Q: What does r2SCAN meta-GGA give for a neutral O interstitial defect (O_{i}) in CaAg2Si2 (I4/mmm) (simulation box of 25 atoms)?
A: The electronic DOS in a window of about ±0.4 eV centered on the Fermi energy is 0.287 states/eV per atom.

Task: estimate the DFT (PBEsol) result for a neutral Pd interstitial in Sr2Ca6IrPd (Fm-3m) (30-atom cell).
Answer: electronic DOS in a window of about ±0.4 eV centered on the Fermi energy 0.682 states/eV per atom

Task: estimate the DFT (PBEsol) result for a neutral C-site vacancy (v_{C}) (site 2 of 2) in V8GaC4 (P-1) (simulation box of 26 atoms).
Answer: electronic DOS in a window of about ±0.4 eV centered on the Fermi energy 0.801 states/eV per atom

Task: estimate the DFT (PBEsol) result for a neutral Al vacancy in Co2NiCuAl4 (P4/mmm) (32-atom cell).
Answer: electronic DOS in a window of about ±0.4 eV centered on the Fermi energy 0.550 states/eV per atom, spin polarisation in the vicinity of the Fermi level -1.66 %, M_tot per cell 2.453 μB and maximum spin magnetic moment on a single atom 0.314 μB

Q: What does HSEsol give for a neutral Ru vacancy in Hf3Ru2Ir (P4/mmm) (24-atom cell)?
A: The electronic DOS in a window of about ±0.4 eV centered on the Fermi energy is 0.289 states/eV per atom.

Q: What does HSE06 hybrid DFT give for a neutral O interstitial defect (O_{i}) in VPt14Zn (P4/mmm) (simulation box of 32 atoms)?
A: The electronic DOS in a window of about ±0.4 eV centered on the Fermi energy is 0.698 states/eV per atom.

Task: estimate the r2SCAN-L result for Nb2Sn2Te5SSe2 (Cm).
Answer: electronic DOS in a window of about ±0.4 eV centered on the Fermi energy 0.397 states/eV per atom

Task: estimate the HSE06 hybrid DFT result for MoSi2C3 (P6_3mc).
Answer: electronic DOS in a window of about ±0.4 eV centered on the Fermi energy 0.206 states/eV per atom

Q: What does r2SCAN meta-GGA give for a neutral Zr-site vacancy (VZr) in HfZrPtTe6 (P3m1) (simulation box of 36 atoms)?
A: The electronic DOS in a window of about ±0.4 eV centered on the Fermi energy is 0.333 states/eV per atom.

Task: estimate the optB88-vdW result for Ti6Ir7Al16 (Fm-3m) (remark: doubtful).
Answer: electronic DOS in a window of about ±0.4 eV centered on the Fermi energy 0.532 states/eV per atom

Task: estimate the r2SCAN meta-GGA result for I substituting for Te in Cu4MnTe4 (I-42m) (1 in 16).
Answer: electronic DOS in a window of about ±0.4 eV centered on the Fermi energy 0.434 states/eV per atom, spin polarisation in the vicinity of the Fermi level 28.38 %, M_tot per cell 15.1 μB and maximum spin magnetic moment on a single atom 4.202 μB

Q: What does TM give for CoNi3Cu2Al6 (Amm2)?
A: The electronic DOS in a window of about ±0.4 eV centered on the Fermi energy is 0.394 states/eV per atom.